monoclinic Ga2O3, point defect Os(Ga), most stable geometry for each charge state | r2SCAN (remark: the supercell may bias an open shell's anisotropy; not checked against measurements) | lowest of the three principal elastic dipole components, charge +2, Fermi level pinned to the VBM (positive = lattice dilation): 2.2 eV | elastic dipole tensor, middle principal component, q = +2, E_F at VBM, positive if the defect expands the lattice: 5.9 eV | maximum principal elastic dipole, charge +2, E_F − E_VBM = 0 (positive for expansion): 6.1 eV
a-SiO2 slab with 4.1 surface OH per nm², tricarbonyl(trimethylenemethane)ruthenium adsorbed on a full inhibitor layer of 2,2,6,6-tetramethyl-3,5-heptanedione (enol) (bound by Hthd + OH* → C11H19O2* + H2O; 1.4 per nm²), 1.45 nm² slab cell, gas phase at 10 Pa | transition-state theory on ωB97M-V//r2SCAN+rVV10 (remark: not checked against measurements; one patch of a glass that a learned potential made; the reference layer relaxed to a lower form; the slab has a lower form; with estimated vibrations) | log10 θ_mol,eq (fractional, non-reactive) at 250 °C: -8.8
(110) surface of molybdenum carrying 0.9 O per nm² on the terrace, etch step *MoO2 + *O → MoO3(g) (the Mo is an adatom, and takes O from the terrace), surface area of 1.12 nm² per cell | RPBE//r2SCAN+rVV10 (remark: not checked against measurements; its electronic state is in doubt) | E_act: 1.02 eV | backward barrier from an intermediate: 0.52 eV | effective barrier including desorption, defined as the largest rise from any state to a later state: 5.08 eV
freestanding corundum-type Al2O3 (α phase, R-3c) nanosheet with (0001) faces and a thickness of 4 cation layers, Miller indices referred to a 4.8 × 4.8 × 13.0 Å cell, clean surface | HSE06 on r2SCAN+rVV10 geometries (remark: not checked against measurements; the k-mesh can miss a band edge) | bulk-referenced electron affinity (average of the two surfaces): -0.83 eV
Si(100)-(2×1), with one H on each dimer atom, etch step (*Si)2(*SiH)SiF + HF(g) + NH3(g) → (*Si)(*SiH)SiF2 + *SiH + NH3(g) (HF breaking the Si-Si back bond, with NH3 as the proton's relay), 1.18 nm² cell | transition-state theory on rev-vdW-DF2//r2SCAN+rVV10 (remark: r2SCAN+rVV10 missed its lab check on barriers) | lg(k/s⁻¹) at 25 °C, reactant already adsorbed: -0.4 | lg(k/s⁻¹) at 250 °C, reactant already adsorbed: 5.1 | lg(k/s⁻¹) at 600 °C, reactant already adsorbed: 8.1
elementary step CH3C(CH3)N* + * → CH3C(CH2)N* + H* on Al3Ta(110) with Al termination | rev-vdW-DF2 | breaking C-H bond distance at the TS: 1.66 Å | ν‡ (magnitude of the imaginary frequency, fixed slab): 923 cm⁻¹ | q_ads(TS), net Bader charge: -1.86 e | ZPE difference between transition state and initial state: -0.18 eV
gas-phase ion-pair formation e⁻ + SiCl2(OiPr) → SiCl2⁻ + OiPr⁺ (rearranged) + e⁻ | CCSD(T)//ωB97X-D3(BJ) (remark: not checked against measurements) | thermochemical threshold at 0 K: 7.67 eV
adsorbate layer of NH3 on Si-terminated C54-type TiSi2(111), in-plane cell area 1.36 nm² | r2SCAN+rVV10//rev-vdW-DF2 (remark: not checked against measurements; the surface itself rearranges; a forced packing, past saturation) | average adsorption energy per adsorbate at a coverage of 5.9 nm⁻² (negative if bound): -0.13 eV
splitting of surface-bound Al(CH3CH(CH2)CH3)2(Me-amd) into the adsorbates Al(CH3CH(CH2)CH3)2 and Me-amd on RhAl(110) terminated by a mixed Al–Rh layer, Me-amd: N,N'-dimethylacetamidinate | optB88-vdW//rev-vdW-DF2 (remark: this method puts whole depositions too far uphill) | energy of reaction with all species adsorbed separately: -0.11 eV
hydroxylated bixbyite In2O3(111), with 3.4 bridging OH per nm², band of the O-H stretch of OH bonded to two In (one mode per cell) at the reacting site before the step O-H* + MoO2Cl2 → O-MoO2Cl* + HCl, 1.8 nm² cell | rev-vdW-DF2 (remark: such values missed their lab check in r2SCAN+rVV10) | band position (harmonic approximation): 3669 cm⁻¹
monoclinic ZrO2, point defect Sn(Zr), most stable geometry for each charge state | HSEsol (remark: not checked against measurements) | relaxation volume in charge state +1 with the Fermi level at the valence band maximum: -0.1 Å^3 | charge-state +1 relaxation volume, Fermi level pinned to the conduction band edge: 1.0 Å^3
chlorine substituting for oxygen in amorphous InGaZnO4 with a low density of 4.75 g/cm³, O site originally coordinated by Ga (1.83 Å), Zn (2.00 Å) and In (2.06 Å) | HSE06 (relaxed in HSE06) (remark: a learned potential made the glass; not checked against measurements; one site in one model; the ion has left its site, so it's more like an interstitial near a neutral vacancy) | charge-state transition level (+/-) under the CBM: -0.20 eV
HfF4(100) with one added HfF4 unit, reaction Hf(CH3)2* + F* + Al(CH3)3(g) → Hf(CH3)3* + AlF(CH3)2(g) at the added Hf atom (originally bonded to 6 F), surface area of 1.52 nm² per cell | r2SCAN+rVV10 (remark: not checked against measurements) | reaction energy of the ligand's uptake: 0.56 eV
ethanethiol adsorbed on clean AlN(10-10), coverage 1.08 per nm², reacted: split into C2H5S (on Al) and H (on N), 1 S-H bond opened | ωB97M-V//r2SCAN+rVV10 (remark: not checked against measurements; other products may be lower) | reactive adsorption energy from the gas (negative if exothermic): -3.10 eV
diffusion of Ni in bulk bcc W | PBEsol (remark: the same calculation in r2SCAN missed its lab check) | E(substitutional Ni) − E(most stable Ni state there): 0.00 eV | relative energy of the substitutional Ni–vacancy pair on W sites, referenced to the most stable Ni state there: 3.19 eV | relative stability of the Ni interstitial/interstitialcy (energy above the lowest-energy Ni state there): 5.69 eV
unsupported 7-cation-layer HfO2 (210) slab cleaved from the antipolar Pbca phase, Miller indices referred to a 10.0 × 5.2 × 5.0 Å cell, clean surface | r2SCAN+rVV10 (remark: not checked against measurements; the k-mesh can miss a band edge) | electron affinity from the bulk band edge for the surface with the higher vacuum level: 1.58 eV | electron affinity from the bulk CBM at the surface with the lower vacuum level: 1.47 eV
gallium dangling bond back-bonded to three nitrogen atoms near the interface of SiO2 on polar Al0.25Ga0.75N faces, 0.6 Å into the Al0.25Ga0.75N from interface 1, the metal face, (0001), of Al0.25Ga0.75N against SiO2, total charge 0, reaction: Ga• + H2 → Ga-H + H | HISS (remark: one path at one site in one model; the H2 is bound to the site; the released atom ends up bonded, not free; not checked against measurements) | E_IS relative to neutral DB + H2(g): -0.30 eV | E_TS − E(DB⁰) − E(H2, gas): 0.80 eV | E_FS relative to neutral DB + H2(g): -0.25 eV | total-energy change from separated reactants to separated products: 1.08 eV
amorphous In-Ga-Zn-O (In:Ga:Zn = 3:1:2), Ga atom (bonded to 5 O; to 4 O without the defect; 2.99 Å from the defect) at an O vacancy (charge +2; the missing O was bonded to 2 In and 1 Ga; nearest metals In at 2.2 Å, In at 2.5 Å, Ga at 3.0 Å, Ga at 3.1 Å and In at 3.3 Å) | r2SCAN (remark: not checked against measurements; a learned potential made the glass; includes a lasting rearrangement of the glass; without the cell's charged background, about 0.2 eV higher per unit of positive charge; with the core hole its sign may differ) | initial-state Ga 1s core-level binding energy shift relative to the Ga average in the defect-free film: -0.16 eV | Ga 1s binding energy shift in the initial-state approximation, relative to the same atom without the defect: -0.18 eV
Ru(0001) (clean surface), ordered monolayer of the thiol C12H23F3S (R-SH → RS* + ½ H2, R = 12,12,12-trifluorododecyl), surface density 4.54 molecules per nm², 2 in each cell | rev-vdW-DF2 | tail gauche bond count: 0 per cell | mean number of adsorbate–substrate bonds: 3 per molecule | bond length ⟨r(S_mol–Ru_surf)⟩: 2.55 Å
Ga2Se3 monolayer in the α-In2Se3 structural family, biaxial strain of +4%, optimized from a polar starting geometry, lower metal four-coordinate and upper metal six-coordinate | LDA (remark: not checked against measurements) | valence band edge referenced to the upper vacuum level: -6.453 eV | conduction band minimum relative to the top vacuum level: -5.732 eV
amorphous In-Ga-Zn-O (In:Ga:Zn = 1:1:2), Zn atom (neighbours O at 1.82, 1.91 and 2.13 Å; nearest metal Ga at 2.73 Å; 1.85 Å from the defect) at an O vacancy (charge +1; the missing O was bonded to 1 In and 3 Zn; nearest metals Zn at 1.9 Å, In at 1.9 Å, Zn at 2.3 Å, Zn at 2.5 Å and Zn at 3.5 Å) | HSE06 on r2SCAN geometries (remark: a learned potential made the glass; this form is never the stable one in HSE06) | s-projected atomic spin population (PAW sphere): 0.017 electrons | p-projected spin density integrated over the atomic PAW sphere: 0.037 electrons | d spin density integrated over the atom's PAW sphere: 0.022 electrons
a-Si3N4 with 4.3 NH2/nm² and 4.3 NH/nm², reaction NH2* + EtSH → SEt* + NH3 (EtSH = ethanethiol), A = 1.16 nm² per cell | rev-vdW-DF2//r2SCAN+rVV10 (remark: not checked against measurements; its edge-sharing tetrahedra may be unusually reactive; one patch of a glass that a learned potential made; the slab has a lower form) | energy change of reaction from isolated reactants to adsorbed products: -0.70 eV | reaction energy from the separated reactants to the separated products: -0.21 eV | ΔE_des (gaseous product): 0.49 eV
amorphous In-Ga-Zn-O (In:Ga:Zn = 1:1:4), Ga atom (bonded to 4 O at 1.82 to 1.92 Å), defect-free, melt-quenched sample 3 | r2SCAN (remark: such values missed their lab check; a learned potential made the glass) | quadrupole interaction constant C_Q of the ⁷¹Ga nucleus: -16.4 MHz | η (EFG): 0.67
single Ni atom on freestanding 1T-SnS2 monolayer with one S vacancy in the top S layer | rev-vdW-DF2 on r2SCAN+rVV10 geometries (remark: the same calculation in r2SCAN+rVV10 missed its lab check) | binding energy at the most stable site, relative to the free atom (positive = bound): 5.23 eV | energy at the penetration transition state, referenced to the free atom: -3.13 eV | most favourable site energy, adatom on the perfect sheet taken as zero: -0.62 eV | relative energy of the pass-through transition state (zero: adatom on pristine sheet): 1.48 eV
gas-phase reaction Hf(NEt2)4 + H2O → Hf(NEt2)3(OH) + HNEt2 | ωB97M(2)//PBE0-D3(BJ) (remark: not checked against measurements; the reactants first form a complex; the barrier from the reactants' complex may be much higher) | one-step activation enthalpy at 298 K relative to the separated reactants: -23.8 kJ/mol
gas-phase dissociative ionization e⁻ + Si(OH)3(OMe) → Si(OH)2(OMe)⁺ + OH + 2 e⁻ | B2GP-PLYP-D3(BJ)//ωB97X-D3(BJ) (remark: not checked against measurements) | thermochemical threshold at 0 K: 12.24 eV
amorphous In-Zn-O with In:Zn = 2:1, O atom (bonded to 3 In and 1 Zn at 1.94 to 2.42 Å), defect-free, melt-quenched sample 1 | HSE06 on r2SCAN geometries (remark: such values missed their lab check; a learned potential made the glass) | ¹⁷O quadrupolar coupling constant C_Q: -3.09 MHz
an isolated pair of neutral Mg and Ga atoms, lowest electronic state found | scalar-relativistic r2SCAN | highest occupied molecular orbital (HOMO) energy at r = 0.5 Å: -6.35 eV | highest occupied molecular orbital (HOMO) energy at r = 0.6 Å: -6.08 eV | highest occupied molecular orbital (HOMO) energy at r = 0.7 Å: -5.51 eV | highest occupied molecular orbital (HOMO) energy at r = 0.8 Å: -5.12 eV | highest occupied molecular orbital (HOMO) energy at r = 0.9 Å: -5.10 eV | highest occupied molecular orbital (HOMO) energy at r = 1 Å: -5.11 eV
gas-phase dissociative ionization e⁻ + Ru(CO)3(py) → Ru(CO)3 + pyridine⁺ + 2 e⁻, py: pyridine | ωB97M-V//ωB97X-D3(BJ) (remark: not checked against measurements) | thermochemical threshold at 0 K: 10.65 eV
GaAs in No. 216, Cr_Ga at the Ga core of the 90° Shockley partial dislocation, Burgers vector 1/6⟨112⟩, line along ⟨110⟩, glide plane (111), core structure: glide set, with the double-period reconstruction, one defect per 16.0 Å of line | r2SCAN (remark: not checked against measurements; includes the potential of a charged line, which depends on the cell) | Fermi level above the bulk VBM at which the defect at the core changes between charge states +1 and 0: 0.46 eV | Fermi level above the bulk VBM at which the defect at the core changes between charge states 0 and -1: 0.71 eV
(110) surface of niobium carrying 4.9 Cl per nm² on the terrace, etch step *NbCl3 + *Cl → NbCl4(g) (the Nb is an adatom, and takes Cl from the terrace), surface area of 1.23 nm² per cell | transition-state theory on r2SCAN+rVV10 (remark: not checked against measurements; the products lie above the transition state) | log10 of the rate constant for crossing the barrier (in s⁻¹) at 25 °C: -1.5 | log10 of the rate constant for crossing the barrier (in s⁻¹) at 250 °C: 4.8 | log10 of the rate constant for crossing the barrier (in s⁻¹) at 600 °C: 8.1
an O vacancy in amorphous In-Ga-Zn oxide (In:Ga:Zn = 4:1:1), 174-atom sample no. 5 | DD-PBE0 + transition-state theory with r2SCAN prefactors (remark: a learned potential made the glass; not checked against measurements; the highest saddle's energy is only estimated; a lower path may be missing) | Arrhenius activation energy of the defect diffusivity (q = +2, 100–400 °C): 1.65 eV | common logarithm of the pre-exponential diffusion constant D₀ in cm² s⁻¹, charge state +2, 100 to 400 °C: -0.1